H2S on an initially clean (100) surface of ZrN, coverage 0.73 × 10¹⁴ cm⁻², molecular state by vdW-DF2 (remark: the program warned about an electronic state; at best metastable, as a reacted form is lower in r2SCAN+rVV10) => d_min(S_ads-Zr_surf) 2.92 Å